## diamond cubic Si (space group Fd-3m), N on Si's site next to a vacancy of Si, charge +1, C3v symmetry, atom: the defect's N, with 3 Si as neighbours
r²SCAN results
on-site force constant along the stiffest axis (all other atoms fixed): 19.1 eV/Å²
self-force constant along the middle principal axis with the rest of the lattice frozen: 19.0 eV/Å²
lowest eigenvalue of the single-atom Hessian (all other atoms frozen): 5.97 eV/Å²

## beta-N<sub>4</sub>Si<sub>3</sub>, C<sub>Si</sub>-H<sub>i</sub>, charge -3, C1 symmetry, atom: the defect's H, with 1 C as neighbours
r²SCAN results
remark: further local modes may be missing
on-site force constant along the stiffest axis (all other atoms fixed): 36.3 eV/Å²
self-force constant along the middle principal axis with the rest of the lattice frozen: 7.03 eV/Å²
lowest eigenvalue of the single-atom Hessian (all other atoms frozen): 5.26 eV/Å²
harmonic ZPE(H) − ZPE(D): 101 meV

## low quartz (O<sub>2</sub>Si), Al<sub>Si</sub>-F<sub>O</sub>, charge 0, C1 symmetry, atom: the defect's Al, with 3 O and 1 F as neighbours
r²SCAN results
on-site force constant along the stiffest axis (all other atoms fixed): 42.5 eV/Å²
self-force constant along the middle principal axis with the rest of the lattice frozen: 38.5 eV/Å²
lowest eigenvalue of the single-atom Hessian (all other atoms frozen): 11.8 eV/Å²

## 4H-SiC (space group P63mc), Cl on C's site next to N on C's site, 4H polytype, charge 0, C1 symmetry, atom: the defect's N, with 3 Si as neighbours
r²SCAN results
remark: the structure may be metastable in r2SCAN
on-site force constant along the stiffest axis (all other atoms fixed): 32.5 eV/Å²
self-force constant along the middle principal axis with the rest of the lattice frozen: 31.8 eV/Å²
lowest eigenvalue of the single-atom Hessian (all other atoms frozen): 6.73 eV/Å²

## α-Al<sub>2</sub>O<sub>3</sub> (space group R-3c), C<sub>O</sub>-C<sub>O</sub>, charge -1, C1 symmetry, atom: the other of the defect's two C, with 1 C and 4 Al as neighbours
r²SCAN results
on-site force constant along the stiffest axis (all other atoms fixed): 36.3 eV/Å²
self-force constant along the middle principal axis with the rest of the lattice frozen: 25.0 eV/Å²
lowest eigenvalue of the single-atom Hessian (all other atoms frozen): 15.7 eV/Å²

## monoclinic GaInO<sub>4</sub>Zn (space group P2/m), Si<sub>Ga</sub>-V<sub>In</sub>, Ga and Zn ordered in rows, charge -2, C1 symmetry, atom: the defect's Si, with 4 O as neighbours
r²SCAN results
on-site force constant along the stiffest axis (all other atoms fixed): 41.8 eV/Å²
self-force constant along the middle principal axis with the rest of the lattice frozen: 40.9 eV/Å²
lowest eigenvalue of the single-atom Hessian (all other atoms frozen): 35.4 eV/Å²

## monoclinic HfO<sub>2</sub> (space group P2<sub>1</sub>/c), Zr<sub>Hf</sub>-N<sub>i</sub>, charge -1, at a 3-fold site of O, C1 symmetry, atom: the defect's N, with 1 O, 2 Hf and 1 Zr as neighbours
r²SCAN results
on-site force constant along the stiffest axis (all other atoms fixed): 23.4 eV/Å²
self-force constant along the middle principal axis with the rest of the lattice frozen: 20.0 eV/Å²
lowest eigenvalue of the single-atom Hessian (all other atoms frozen): 11.3 eV/Å²

## zinc-blende GaP (space group F-43m), P<sub>Ga</sub> defect, charge +2, Td symmetry, atom: the defect's P, with 4 P as neighbours
r²SCAN results
remark: further local modes may be missing
on-site force constant along the stiffest axis (all other atoms fixed): 13.4 eV/Å²
self-force constant along the middle principal axis with the rest of the lattice frozen: 13.4 eV/Å²
lowest eigenvalue of the single-atom Hessian (all other atoms frozen): 13.4 eV/Å²